Computed values

Q: What does HSE06 on r2SCAN geometries give for an In atom (neighbours O at 2.11, 2.16, 2.17, 2.17, 2.22 and 2.35 Å; nearest metal Zn at 2.95 Å; 3.39 Å from the defect) at an O vacancy with one H 2.4 Å away (charge 0; as H on metal; the missing O was bonded to 3 In and 1 Ga; the metals nearest to the vacant site are Ga at 1.6 Å, In at 2.3 Å, In at 2.5 Å, In at 3.6 Å and Ga at 3.8 Å) in amorphous In-Ga-Zn oxide (In:Ga:Zn = 3:1:1) (remark: a learned potential made the glass; it may ionize in a larger cell; this form is never the stable one in HSE06)?
A: The net s spin on the atom (in its PAW sphere) is 0.004 electrons, the net p spin on the atom (in its PAW sphere) is 0.004 electrons and the net d spin on the atom (in its PAW sphere) is 0.002 electrons.

Task: estimate the rev-vdW-DF2 result for a single Ni adatom on monolayer WSe2 under 3% of biaxial tension (remark: the same calculation in r2SCAN+rVV10 missed its lab check on barriers; the adatom is metastable, as it's lower once it enters or rearranges the surface).
Answer: hopping diffusion barrier in the easiest direction 0.893 eV